Computed values

We ran rev-vdW-DF2 with HSE06 band edges on a substitutional Ta impurity in Ge-I (chemical potentials referenced to the elemental phases) (remark: an unsure finite-size correction; not checked against measurements) and found that its thermodynamically stable charge state at EF = E_VBM + Eg/2 is 0.00 e.
We ran LAK on r²SCAN geometries on a Zn atom (bonded to 4 O; to 5 O without the defect; 3.22 Å from the defect) at an O vacancy holding two H (charge 0; as two H on metals; the missing O was bonded to 4 Zn; nearest metals Zn at 1.6 Å, Zn at 2.1 Å, Zn at 2.1 Å, Zn at 2.7 Å and Zn at 3.5 Å) in non-crystalline Ga-Zn oxide of metal composition Ga:Zn = 1:5 (remark: such values missed their lab check; a learned potential made the glass; includes a lasting rearrangement of the glass) and found that its QCC C_Q for Zn-67 is -31.8 MHz.
We ran LAK on r²SCAN geometries on an O atom (bonded to 2 Ga and 2 Zn; 3.12 Å from the defect) (the lower in coupling of 2 such) at an O vacancy holding two H (charge 0; as two H on metals; the missing O was bonded to 2 Ga and 1 Zn; nearest metals Ga at 1.8 Å, Ga at 1.9 Å, Zn at 2.4 Å, Zn at 2.6 Å and Ga at 3.4 Å) in non-crystalline Ga-Zn oxide of metal composition Ga:Zn = 1:1 (remark: such values missed their lab check; a learned potential made the glass; includes a lasting rearrangement of the glass; the sign means little, as η is near 1) and found that its ¹⁷O quadrupolar coupling constant C_Q is -2.77 MHz.
When the reaction Mo(CH2CHCH2)Cp(CO)2* → MoCp(CO)2* + CH2CHCH2* on Mo(110) precovered with 4.6 O per nm² (1.75 nm² cell) is calculated with RPBE//rev-vdW-DF2 (remark: any barrier to entering the layer is left out), the transition-state energy relative to the gas-phase reactant is -1.34 eV.
When the removal of one surface atom as GeH4(g) on initially adsorbate-free p(2×2) buckled-dimer Si0.5Ge0.5(100), bearing 6.5 adsorbed H atoms per nm² (surface unit cell of 1.23 nm²) is calculated with rev-vdW-DF2//r²SCAN+rVV10 (remark: not checked against measurements; an upper bound; one random arrangement of the alloy), the removal energy of the most easily removed site found, with surface species providing any ligands is 4.47 eV.
When InAs (F-43m) (sheared along [11-2] on (111) with all other stress components relaxed to a constant 2 GPa hydrostatic tension, stress and strain in excess of their hydrostatic values) is calculated with GGA-PBEsol (remark: not checked against measurements), the ideal shear strength τ_max (first peak of true stress vs. strain) is 3.49 GPa and the shear strain (engineering) at peak stress is 35 %.
When magnesium–nitrogen-vacancy complex, with magnesium on the boron sublattice, in a free-standing hexagonal BN monolayer is calculated with dielectric-dependent range-separated hybrid r²SCAN (remark: such values missed their lab check), the E(+1/0) - E_VBM is 1.01 eV, the vacuum-aligned ε(+1/0) is -6.83 eV, the E(0/-1) - E_VBM is 5.72 eV and the vacuum-aligned ε(0/-1) is -2.13 eV.
When an In atom (bonded to 5 O and 1 H; to 5 O without the defect; 1.94 Å from the defect) at interstitial H (charge -1; as H on metal; nearest metals In at 1.8 Å, In at 1.9 Å, Ga at 2.8 Å, In at 3.1 Å and In at 3.4 Å) in non-crystalline In-Ga oxide of metal composition In:Ga = 3:1 is calculated with r²SCAN (remark: such values missed their lab check, which had only other elements; a learned potential made the glass; usually not the lowest form at this charge), the ¹¹⁵In NQCC (C_Q) is 135 MHz and the EFG asymmetry parameter η is 0.73.
We ran r²SCAN+rVV10//rev-vdW-DF2 on SiH3Br(ads) → SiH2Br(ads) + H(ads) on clean Si-terminated ZrSi2(021), axes c < a < b (remark: the same calculation in rev-vdW-DF2 missed its lab check) and found that its transition-state energy relative to the adsorbed reactant is 0.20 eV and its transition-state energy relative to the gas-phase reactant is -0.33 eV.
We ran r²SCAN on HSE06 geometries on the S–Mg complex (S_O–Mg_Si) in alpha-quartz SiO2 (charge +1, spin 1/2, about C1 symmetry, nucleus: Mg with 4 O at 1.84 to 2.16 Å, part of the defect, 3.45 Å from the atom with the most spin) (remark: this charge is never the stable one) and found that its ²⁵Mg quadrupolar coupling constant CQ is 21.1 MHz and its net spin within the atom's Voronoi cell is 0.000 electrons.
We ran r²SCAN on MgZnO2 (Pmc21) with Sb on 6.25% of the Mg sites (1.3×10²¹ cm⁻³) (ordered alloy, periodic array of neutral dopants, at the undoped r2SCAN lattice, site symmetry m, no spin-orbit coupling) (remark: not checked against measurements; another form is close in energy, and other methods may prefer it) and found that its valence band edge shift due to doping (lowest split component) is -0.133 eV, its spectral weight (SW) of the lowest of the levels split from the top of the valence band is 39 %, its energy shift upon doping of the second-lowest component of the split valence band maximum is 0.070 eV and its spectral weight carried by the second-lowest component of the split valence band maximum is 45 %.
We ran r²SCAN+rVV10 with HSE06 band edges on Zn substituting for Ga in ordered Ga0.5Al0.5Sb (P-4m2) (alloy with an ordered atomic arrangement) (remark: this method missed its lab check) and found that its highest stable defect charge state is 0.00 e and its q_min (lowest stable charge state) is -1 e.
When Ir(100) with adsorbed BOC(CF3)(CHC(CF3)(O)) is calculated with RPBE//rev-vdW-DF2 (remark: the same calculation in rev-vdW-DF2 missed its lab check), the formation energy relative to BH3(g), H2O(g), CH4(g), HF(g) and H2(g) is 9.11 eV.
We ran r²SCAN on a Zn atom (with a share of the trapped electrons; neighbours O at 1.96, 2.01 and 2.15 Å; nearest metal Ga at 2.70 Å; 2.2 Å from the defect) at interstitial H (charge -1; as a hydroxyl; nearest metals Zn at 2.2 Å, Zn at 2.4 Å, Zn at 2.5 Å, In at 3.0 Å and In at 3.1 Å) in amorphous In-Ga-Zn oxide (In:Ga:Zn = 3:2:1) (remark: not checked against measurements; a learned potential made the glass; the structure isn't a minimum in HSE06; it may ionize in a larger cell; metals trap two of the electrons, and in HSE06 such forms are almost never as stable as charge +1; without the cell's charged background, about 0.2 eV higher per unit of positive charge; with the core hole its sign may differ) and found that its initial-state Zn 1s core-level binding energy shift relative to the Zn average in the defect-free film is 0.76 eV and its Zn 1s BE shift (initial state only, same atom, defective minus pristine) is 0.95 eV.
When Ir migration by the vacancy mechanism in Ti2AlC (P63/mmc) (on Al's site, paired with a vacancy of Al) is calculated with PBEsol on r²SCAN geometries (remark: the same calculation in r2SCAN missed its lab check), the activation energy for diffusion with a frozen-in vacancy concentration is 0.61 eV.
When Cu on Zn's site next to a vacancy of Zn in wurtzite ZnO (P63mc) (net spin 2 μB at charge -1 and 1 μB at charge -2, in a metastable form at charge -1) is calculated with r²SCAN (remark: such barriers missed their lab check, and real ones can be far lower), the height of the crossing point above the initial-state minimum in the configuration coordinate diagram, electron capture at q = -1 is 0.00 eV, the ΔEb for e⁻ capture (Marcus), initial charge state -1 is 0.00 eV and the Eb (Marcus), hole capture, q = -2 is 0.12 eV.